| Crystal | Symmetry | Method | Result |
|---|---|---|---|
| MgHf2Ni9 | P4/mmm | r2SCAN | magnetic moment 0.10 μB/atom |
| monoclinic SrPt2SnSb | P21/m | r2SCAN | unscreened plasma energy of free electrons 4.09 eV; least unscreened plasma energy over polarisations 2.39 eV; lowest plasmon 12.12 eV; plasmonic quality −ε1/ε2 at 633 nm 0.53; sunlight absorbed by an opaque piece 40 %; daylight through a 10 nm film 35 % |
| orthorhombic AgPtRhO4 | Imma | r2SCAN | nearest neighbours (Pt–O) 2.04 Å; nearest neighbours (Rh–O) 2.05 Å; nearest neighbours (Ag–O) 2.24 Å |
| SnNbF7 | P21/m | r²SCAN+rVV10 | hole mass (along c) 3.6 m_e; hole mass (along b) 5.0 m_e; hole mass (normal to the bc plane) 5.2 m_e |